First-principles data

formula  symmetry  case  functional  remark  result
gaseous N,N'-dimethyl-2,4-pentanediimine (enamine) (Hnacnac)  -  C atom (bonded to 3 H and C; C-C 1.50 Å), isolated molecule  r2SCAN on r2SCAN+rVV10 geometries  -  ground-state QTAIM charge of C -0.02 e; Bader charge of C with the core hole (hole charge included) -1.15 e
substitutional N at the O site in a-InGaZnO with In:Ga:Zn = 2:1:1  -  Fermi level at the CB minimum, reservoirs ½N2 and ½O2  HISS  a learned potential made the glass; not checked against measurements, and a related check on crystals missed  std. dev. of formation energy over sites, q = +1 0.49 eV; std. dev. of formation energy over sites, q = -1 0.31 eV
rhombohedral LaAlO3  R-3c  Sn on La's site  r²SCAN  -  Bader charge of the Sn atom in charge state +1 2.42 e; Bader charge of the Sn atom in charge state -1 1.44 e
AlEt3 adsorbed on hydroxylated α-Al2O3(0001), with 15.3 bridging OH per nm²  -  coverage 0.73 per nm², intact  rev-vdW-DF2//r2SCAN+rVV10  not checked against measurements; counts from the monomer, though the vapour can be largely dimers  adsorption energy, negative when adsorption is favourable -1.55 eV